Calculated properties

Compound	Functional	Remark	Result
InP/MgS0.8125Te0.1875 on InP(110)	HSE06+SOC	this method failed a lab check: barrier for electrons	conduction band discontinuity ΔEc (positive if higher in MgS0.8125Te0.1875) 0.831 eV
CaSnO3/Ca0.5Pb0.5SnO3 interface, pseudomorphic on BaTiO3(001)	a dielectric-dependent hybrid+SOC	this method failed a lab check: barrier for electrons	conduction band discontinuity ΔEc (positive if higher in Ca0.5Pb0.5SnO3) 0.0755 eV
Cd0.6875Mg0.3125S/Cd0.9375Mg0.0625S interface, pseudomorphic on Hg0.0625Mg0.9375S(001)	HSE06+SOC	-	conduction band discontinuity ΔEc (positive if higher in Cd0.9375Mg0.0625S) -0.291 eV; valence band discontinuity ΔEv (positive if higher in Cd0.6875Mg0.3125S) -0.212 eV; calculated Eg(Cd0.6875Mg0.3125S) 2.69 eV; calculated Eg(Cd0.9375Mg0.0625S) 2.18 eV
Si0.3125Ge0.6875/Si interface, pseudomorphic on Si(001)	HSE06+SOC	-	conduction band discontinuity ΔEc (positive if higher in Si) -0.244 eV; valence band discontinuity ΔEv (positive if higher in Si0.3125Ge0.6875) 0.717 eV; calculated Eg(Si0.3125Ge0.6875) 0.651 eV; calculated Eg(Si) 1.12 eV
GaAs/In0.6875Ga0.3125As0.0625P0.9375 interface, pseudomorphic on GaAs(001)	HSE06+SOC	-	conduction band discontinuity ΔEc (positive if higher in In0.6875Ga0.3125As0.0625P0.9375) -0.0415 eV; valence band discontinuity ΔEv (positive if higher in GaAs) 0.323 eV; calculated Eg(GaAs) 1.30 eV; calculated Eg(In0.6875Ga0.3125As0.0625P0.9375) 1.59 eV
In0.0625Al0.9375As0.0625P0.9375/In0.3125Al0.6875As0.0625P0.9375 interface, pseudomorphic on In0.0625Al0.9375P(001)	HSE06+SOC	-	conduction band discontinuity ΔEc (positive if higher in In0.3125Al0.6875As0.0625P0.9375) 0.0804 eV; valence band discontinuity ΔEv (positive if higher in In0.0625Al0.9375As0.0625P0.9375) -0.259 eV; calculated Eg(In0.0625Al0.9375As0.0625P0.9375) 2.20 eV; calculated Eg(In0.3125Al0.6875As0.0625P0.9375) 2.02 eV
GaAs0.5625P0.4375/Al0.1875Ga0.8125As0.125P0.875 interface, pseudomorphic on GaAs(001)	HSE06+SOC	-	conduction band discontinuity ΔEc (positive if higher in Al0.1875Ga0.8125As0.125P0.875) -0.205 eV; valence band discontinuity ΔEv (positive if higher in GaAs0.5625P0.4375) 0.226 eV; calculated Eg(GaAs0.5625P0.4375) 1.67 eV; calculated Eg(Al0.1875Ga0.8125As0.125P0.875) 1.69 eV
Zn0.4375Mg0.5625S0.6875Te0.3125/ZnS0.25Se0.75 on ZnSe(001)	HSE06+SOC	-	conduction band discontinuity ΔEc (positive if higher in ZnS0.25Se0.75) -0.285 eV; valence band discontinuity ΔEv (positive if higher in Zn0.4375Mg0.5625S0.6875Te0.3125) 0.317 eV; calculated Eg(Zn0.4375Mg0.5625S0.6875Te0.3125) 2.40 eV; calculated Eg(ZnS0.25Se0.75) 2.43 eV
InAs/In0.9375Ga0.0625P interface, pseudomorphic on InP(001)	HSE06+SOC	-	conduction band discontinuity ΔEc (positive if higher in In0.9375Ga0.0625P) 0.475 eV; valence band discontinuity ΔEv (positive if higher in InAs) 0.571 eV; calculated Eg(InAs) 0.319 eV; calculated Eg(In0.9375Ga0.0625P) 1.36 eV
Si0.875Sn0.125/Si0.5625Ge0.4375 interface, pseudomorphic on Si(110)	HSE06+SOC	-	conduction band discontinuity ΔEc (positive if higher in Si0.5625Ge0.4375) 0.322 eV; valence band discontinuity ΔEv (positive if higher in Si0.875Sn0.125) 0.0603 eV; calculated Eg(Si0.875Sn0.125) 0.370 eV; calculated Eg(Si0.5625Ge0.4375) 0.752 eV
Al0.8125Ga0.1875P/Al0.1875Ga0.8125As interface, pseudomorphic on GaAs(001)	HSE06+SOC	-	conduction band discontinuity ΔEc (positive if higher in Al0.1875Ga0.8125As) 0.368 eV; valence band discontinuity ΔEv (positive if higher in Al0.8125Ga0.1875P) -0.688 eV; calculated Eg(Al0.8125Ga0.1875P) 1.85 eV; calculated Eg(Al0.1875Ga0.8125As) 1.53 eV
Si0.75Ge0.25/Ge interface, pseudomorphic on Si(001)	HSE06+SOC	-	conduction band discontinuity ΔEc (positive if higher in Ge) 0.316 eV; valence band discontinuity ΔEv (positive if higher in Si0.75Ge0.25) -0.796 eV; calculated Eg(Si0.75Ge0.25) 0.935 eV; calculated Eg(Ge) 0.455 eV
Al0.5625Ga0.4375As/GaAs interface, pseudomorphic on Al0.9375Ga0.0625As(001)	HSE06+SOC	-	conduction band discontinuity ΔEc (positive if higher in GaAs) -0.337 eV; valence band discontinuity ΔEv (positive if higher in Al0.5625Ga0.4375As) -0.339 eV; calculated Eg(Al0.5625Ga0.4375As) 1.95 eV; calculated Eg(GaAs) 1.27 eV
β-In0.25Ga1.75O3/β-Al0.25In0.5Ga1.25O3 on β-Al0.25In0.5Ga1.25O3(010)	a dielectric-dependent hybrid+SOC	-	conduction band discontinuity ΔEc (positive if higher in β-Al0.25In0.5Ga1.25O3) -0.00547 eV; calculated Eg(β-In0.25Ga1.75O3) 4.65 eV; calculated Eg(β-Al0.25In0.5Ga1.25O3) 4.54 eV
Si0.5625Ge0.34375Sn0.09375/Ge on Si0.0625Ge0.9375(001)	HSE06+SOC	-	conduction band discontinuity ΔEc (positive if higher in Ge) 0.254 eV; valence band discontinuity ΔEv (positive if higher in Si0.5625Ge0.34375Sn0.09375) -0.332 eV; calculated Eg(Si0.5625Ge0.34375Sn0.09375) 0.789 eV; calculated Eg(Ge) 0.712 eV
Si0.5Ge0.5/Si0.125Ge0.875 interface, pseudomorphic on Si0.5Ge0.5(001)	HSE06+SOC	-	conduction band discontinuity ΔEc (positive if higher in Si0.125Ge0.875) 0.204 eV; valence band discontinuity ΔEv (positive if higher in Si0.5Ge0.5) -0.395 eV; calculated Eg(Si0.5Ge0.5) 0.968 eV; calculated Eg(Si0.125Ge0.875) 0.777 eV